{"formula": "BaCaIr2Ge6", "sg": "Amm2", "case": "at 12 GPa", "xc": "LDA", "density of states within about 0.2 eV of the Fermi energy [states/eV per atom]": 0.332}
{"formula": "trigonal Pt3Pd2", "sg": "No. 164", "case": "in the unit cell of Pt3Au2", "xc": "PBEsol", "density of states within about 0.2 eV of the Fermi energy [states/eV per atom]": 1.960}
{"formula": "A15 V3Sb", "sg": "Pm-3n", "xc": "LDA", "density of states within about 0.2 eV of the Fermi energy [states/eV per atom]": 0.661}
{"formula": "V2In", "sg": "I4/mmm", "case": "-1.5% uniaxial strain along [001]", "xc": "vdW-DF-cx", "density of states within about 0.2 eV of the Fermi energy [states/eV per atom]": 0.719, "avg. Fermi velocity v_F [10⁵ m/s]": 3.400, "E_strained − E_unstrained [meV atom⁻¹]": 1.947, "axial stress under uniaxial loading (tensile positive) [GPa]": -2.699}
{"formula": "tetragonal LaAu2ZnGa", "sg": "No. 119", "case": "in the unit cell of SrAu2ZnGa", "xc": "optB86b-vdW", "density of states within about 0.2 eV of the Fermi energy [states/eV per atom]": 0.662}
{"formula": "V2PtSi2", "sg": "Immm", "xc": "LDA", "density of states within about 0.2 eV of the Fermi energy [states/eV per atom]": 0.732}
{"formula": "orthorhombic Hf2AlSi2", "sg": "No. 71", "case": "+0.8% equibiaxial strain in (010)", "xc": "HSE06", "density of states within about 0.2 eV of the Fermi energy [states/eV per atom]": 0.336, "E_strained − E_unstrained [meV atom⁻¹]": 1.845, "direction-averaged in-plane stress σ_ip (positive for tension) [GPa]": 2.178}
{"formula": "CoNiAgIr", "sg": "Pmm2", "case": "+1% uniaxial strain along [010]", "xc": "PBEsol", "density of states within about 0.2 eV of the Fermi energy [states/eV per atom]": 1.372, "avg. Fermi velocity v_F [10⁵ m/s]": 2.115, "spin polarization P close to the Fermi level [%]": -40.06, "highest spin moment of any atom [μ_B]": 1.669, "E_strained − E_unstrained [meV atom⁻¹]": 0.970, "axial stress under uniaxial loading (tensile positive) [GPa]": 2.694}
{"formula": "tetragonal TiCuAl6", "sg": "No. 123", "xc": "rSCAN", "density of states within about 0.2 eV of the Fermi energy [states/eV per atom]": 0.512}
{"formula": "YAg2Si2", "sg": "I4/mmm", "xc": "LDA", "density of states within about 0.2 eV of the Fermi energy [states/eV per atom]": 0.205}
{"formula": "WRuAl2", "sg": "Amm2", "case": "on the lattice of WRuIr2", "xc": "HSE06", "density of states within about 0.2 eV of the Fermi energy [states/eV per atom]": 0.566}
{"formula": "rhombohedral NbV2C2", "sg": "No. 166", "xc": "r²SCAN+SOC", "density of states within about 0.2 eV of the Fermi energy [states/eV per atom]": 0.494}
{"formula": "NbW2S4", "sg": "C2/m", "xc": "WC", "density of states within about 0.2 eV of the Fermi energy [states/eV per atom]": 0.480}
{"formula": "Sn2Si7C", "sg": "R3m", "case": "-0.75% biaxial strain in the (0001) plane", "xc": "PBEsol", "density of states within about 0.2 eV of the Fermi energy [states/eV per atom]": 0.122, "E_strained − E_unstrained [meV atom⁻¹]": 1.120, "direction-averaged in-plane stress σ_ip (positive for tension) [GPa]": -1.245}
{"formula": "PdNiIn", "sg": "P4/nmm", "xc": "r²SCAN", "density of states within about 0.2 eV of the Fermi energy [states/eV per atom]": 0.555}
{"formula": "cubic Y3GaN", "sg": "No. 221", "case": "uniaxial [001] strain of -0.8%", "xc": "PBEsol", "density of states within about 0.2 eV of the Fermi energy [states/eV per atom]": 0.352, "free-carrier plasma energy averaged over all directions [eV]": 3.252, "intraband plasma frequency ω_p (E ∥ ab) [eV]": 3.258, "bare c-axis plasma frequency ω_p,c [eV]": 3.241, "direction-averaged ρλ [10⁻¹⁶ Ω m²]": 22.50, "in-plane ρλ product [10⁻¹⁶ Ω m²]": 22.43}
{"formula": "tetragonal Ca4CdAs", "sg": "No. 123", "xc": "r²SCAN", "density of states within about 0.2 eV of the Fermi energy [states/eV per atom]": 0.411, "free-carrier plasma energy averaged over all directions [eV]": 2.708, "intraband plasma frequency ω_p (E ∥ ab) [eV]": 3.159, "bare c-axis plasma frequency ω_p,c [eV]": 1.424, "direction-averaged ρλ [10⁻¹⁶ Ω m²]": 32.74, "in-plane ρλ product [10⁻¹⁶ Ω m²]": 24.89}
{"formula": "orthorhombic V5Sn", "sg": "No. 65", "xc": "LDA", "density of states within about 0.2 eV of the Fermi energy [states/eV per atom]": 0.959}
{"formula": "orthorhombic YScB4", "sg": "No. 71", "xc": "mBEEF", "density of states within about 0.2 eV of the Fermi energy [states/eV per atom]": 0.292}
{"formula": "Hf2ZnNi3Al2", "sg": "P-4m2", "xc": "r²SCAN-L", "density of states within about 0.2 eV of the Fermi energy [states/eV per atom]": 0.475}
{"formula": "tetragonal BaTi2Ir2", "sg": "No. 139", "xc": "r²SCAN+SOC", "density of states within about 0.2 eV of the Fermi energy [states/eV per atom]": 0.763}
{"formula": "tetragonal MoAgNi2", "sg": "No. 139", "xc": "HISS", "density of states within about 0.2 eV of the Fermi energy [states/eV per atom]": 0.592, "avg. Fermi velocity v_F [10⁵ m/s]": 4.119}
{"formula": "In3AlN2As2", "sg": "Cm", "xc": "LDA", "density of states within about 0.2 eV of the Fermi energy [states/eV per atom]": 0.069}
{"formula": "cubic Ta2WRu", "sg": "No. 225", "xc": "r²SCAN+SOC", "density of states within about 0.2 eV of the Fermi energy [states/eV per atom]": 0.319}
{"formula": "cubic Ce3YO", "sg": "No. 221", "case": "P = 0.5 GPa", "xc": "PBEsol", "density of states within about 0.2 eV of the Fermi energy [states/eV per atom]": 2.374}
{"formula": "tetragonal CaPtAl3", "sg": "No. 107", "xc": "LDA", "density of states within about 0.2 eV of the Fermi energy [states/eV per atom]": 0.425}
{"formula": "rhombohedral Ta2W4Ti", "sg": "No. 166", "xc": "LDA", "density of states within about 0.2 eV of the Fermi energy [states/eV per atom]": 0.989}
{"formula": "trigonal Nb2Ru", "sg": "No. 164", "xc": "HISS", "density of states within about 0.2 eV of the Fermi energy [states/eV per atom]": 0.283, "arithmetic mean of the Voigt and Reuss shear moduli [GPa]": 113.6, "polycrystalline Young's modulus (Hill) [GPa]": 296.0, "c11 [GPa]": 393.4, "c12 [GPa]": 159.1, "c13 [GPa]": 193.4}
{"formula": "4H-Ag", "sg": "No. 194", "case": "+2.4% [11-20] uniaxial strain, lateral dimensions fixed", "xc": "r²SCAN+D3(BJ)", "density of states within about 0.2 eV of the Fermi energy [states/eV per atom]": 0.265, "avg. Fermi velocity v_F [10⁵ m/s]": 14.17, "E_strained − E_unstrained [meV atom⁻¹]": 4.735, "axial stress under uniaxial loading (tensile positive) [GPa]": 3.550}
{"formula": "trigonal NbTaSi2C4", "sg": "No. 156", "case": "uniaxial [11-20] strain of -0.8%", "xc": "r²SCAN+SOC", "density of states within about 0.2 eV of the Fermi energy [states/eV per atom]": 0.352, "E_strained − E_unstrained [meV atom⁻¹]": 0.865, "axial stress under uniaxial loading (tensile positive) [GPa]": -2.800}
{"formula": "tetragonal RuRh2Al3", "sg": "No. 123", "case": "in the unit cell of RuCo2Al3", "xc": "MS1", "density of states within about 0.2 eV of the Fermi energy [states/eV per atom]": 0.222}
{"formula": "MoW5", "sg": "C2/m", "xc": "PBEsol", "density of states within about 0.2 eV of the Fermi energy [states/eV per atom]": 0.493}